Calculated properties

LiCoCl3 (Cmc21), spins alternating (001) planes
functional: LDA
remark: doubtful: the gap is so narrow that the bands may be crossed or inverted
computed bandgap energy: 0.13 eV

SiMnSe4 (C2/m, no. 12)
functional: HSE06
computed bandgap energy: 0.00 eV

lead tin mercury selenide (PbSn2HgSe4) (Imma, no. 74), 62% unlike-species pairs, Imma ordering
functional: HSE06
computed bandgap energy: 0.00 eV

In3AlSb4 (P2/m), +3.6% shear strain between [100] and [010]
functional: PBEsol
computed bandgap energy: 0.00 eV

SnBa2Se2S2 (P2_1/m, no. 11)
functional: HSE06
computed bandgap energy: 2.81 eV

Cd6LaSc intermetallic (P4/mmm, no. 123), ε_biax = -1.6% in the (001) plane
functional: r²SCAN
computed bandgap energy: 0.00 eV

C4H6AuF6N2P (Pa-3), -1% uniaxial strain along [110]
functional: HSE06+D3(BJ)
computed bandgap energy: 5.85 eV

gallium phosphide (GaP) (Pa-3, no. 205)
functional: PBEsol
computed bandgap energy: 0.21 eV
measured: GaP (zincblende, F-43m): band gap = 2.25 eV (indirect)

lanthanum aluminum selenide (LaAlSe3) (R-3c, no. 167)
functional: HSE06
computed bandgap energy: 1.31 eV

WC-type TaN, ε_biax = -2.4% in the (10-10) plane
functional: HSE06
computed bandgap energy: 0.00 eV
measured: unstrained TaN (ε, hexagonal, P-62m): band gap = 0 eV (a metal, no gap)

C6H3I3 (P2_12_12_1, no. 19), pressure: 1.5 GPa
functional: rVV10
computed bandgap energy: 2.54 eV

BaOsF6 (R-3m), at 5 GPa
functional: r²SCAN
computed bandgap energy: 0.62 eV

NbZn4 intermetallic (R-3m, no. 166), keeping the NbAu4 lattice
functional: HSE06
computed bandgap energy: 0.00 eV

strontium indium oxide (Sr3In2O6) (I4/mmm, no. 139)
functional: PBEsol
computed bandgap energy: 0.96 eV

manganese nickel vanadium oxide (MnNiV2O7) (C2, no. 5), under uniaxial strain of -4.5% in the [001] direction
functional: PBE0
remark: not the ground state
computed bandgap energy: 3.02 eV

barium copper hafnium sulfide (Ba2Cu2HfS5) (C2/m, no. 12)
functional: HSE06
computed bandgap energy: 1.14 eV